DFT results

## tetragonal Pt<sub>2</sub>Si
AM05 results
N(E) within ~0.4 eV of E<sub>F</sub>: 0.268 states/eV per atom

## Ti<sub>2</sub>WMoS<sub>8</sub> [Imm2, orthorhombic], neutral S-site vacancy (V<sub>S</sub>) (site 1 of 4), 24-atom supercell
optPBE-vdW results
remark: doubtful: the average over energy may be far from the value at the Fermi level itself, and can even change the other way
N(E) within ~0.4 eV of E<sub>F</sub>: 0.385 states/eV per atom

## Mo<sub>5</sub>Ag<sub>2</sub> [I4/mmm, tetragonal], substitutional Zn impurity at the Ag site (Zn<sub>Ag</sub>), 10% Zn substitution
r²SCAN results
remark: doubtful: the cells may differ in a second way, such as a distortion that only some of them made, so their differences needn't come from the stated change
N(E) within ~0.4 eV of E<sub>F</sub>: 0.714 states/eV per atom

## Ba<sub>2</sub>GaBi<sub>5</sub> [I4mm, tetragonal], neutral Ba-site vacancy (V<sub>Ba</sub>), 32-atom supercell
mBEEF results
N(E) within ~0.4 eV of E<sub>F</sub>: 0.508 states/eV per atom

## TiVAl<sub>2</sub> [I4/mmm, tetragonal], neutral Ti antisite on the vanadium site (Ti<sub>V</sub>), 36-atom supercell
SCAN+rVV10 results
N(E) within ~0.4 eV of E<sub>F</sub>: 0.634 states/eV per atom

## Al<sub>3</sub>B<sub>4</sub>N<sub>6</sub>As [R3m, rhombohedral]
LDA results
N(E) within ~0.4 eV of E<sub>F</sub>: 0.056 states/eV per atom

## NbRu3Ni2Al4 [Amm2]
HSEsol results
N(E) within ~0.4 eV of E<sub>F</sub>: 0.341 states/eV per atom

## ordered Si<sub>0.5</sub>Sn<sub>0.5</sub> [Fmmm, orthorhombic], neutral Sn-site vacancy (V<sub>Sn</sub>), 32-atom supercell
PBEsol results
N(E) within ~0.4 eV of E<sub>F</sub>: 0.244 states/eV per atom